DFT results

Mn at the Σ5 symmetric tilt grain boundary with [001] tilt axis and (210) GB plane in bcc Mo, most stable site, one solute atom per 0.89 nm² by r²SCAN => d_min(Mn-Mo) at the Mn solute 2.48 Å, Bader partial charge of the Mn impurity atom -0.06 e, Hirshfeld-projected local moment on the Mn impurity atom 2.58 Bohr magnetons, Voronoi volume of the Mn solute 14.6 Å³